Compound  Symmetry  Method  Magnetization M [Bohr magnetons per atom]
rhombohedral perovskite LaGaO$_3$  -  HSE06 hybrid DFT  0.00
SrTe$_3$O$_8$  P4$_2$/m, no. 84  r2SCAN meta-GGA  0.00
TiSnO$_3$  R3m, no. 160  r2SCAN meta-GGA  0.00
Pd3Te2  Cmcm  r2SCAN meta-GGA  0.00
Rb3BrCl2  P4/mmm  r2SCAN+rVV10  0.00
TlLuS$_2$  P6$_3$/mmc, no. 194  r2SCAN+rVV10  0.00
Cs$_3$SrH$_5$  P4/mmm, no. 123  r2SCAN meta-GGA  0.00
Zr$_3$Sn$_8$O$_{22}$  P-1, no. 2  r2SCAN meta-GGA  0.00
Zr2Ga3Sn  Pmma  r2SCAN meta-GGA  0.00
α-Al$_2$O$_3$  R-3c, no. 167  r2SCAN meta-GGA  0.00
UAl2  P63/mmc  r2SCAN meta-GGA  0.00
ScInP$_2$S$_6$  P2$_1$, no. 4  HSE06+D3  0.00
YIrSn  P-62m, no. 189  r2SCAN meta-GGA  0.00
Pt$_6$Tl$_2$P  I4/mmm, no. 139  r2SCAN meta-GGA  0.00
Mo$_2$CuAl$_5$  P4$_2$/nnm, no. 134  r2SCAN meta-GGA  0.00
NbRuBi  F-43m, no. 216  r2SCAN+rVV10  0.00
CaLaRh$_2$Si$_2$  P4/nmm, no. 129  r2SCAN+rVV10  0.00
Rb$_3$WO$_4$F  P6$_3$mc, no. 186  r2SCAN meta-GGA  0.00
Ba$_2$AuI$_2$  R-3m, no. 166  rev-vdW-DF2  0.00
ZrSiTe  P4/nmm, no. 129  r2SCAN+D4  0.00
CsTh$_2$Pa$_2$As$_5$  R-3m, no. 166  DFT (PBE)  0.00
CuI  R3m  r2SCAN meta-GGA  0.00
K2NiP  Cmcm  r2SCAN meta-GGA  0.12
ScAlCO  R-3m, no. 166  HSE06 hybrid DFT  0.00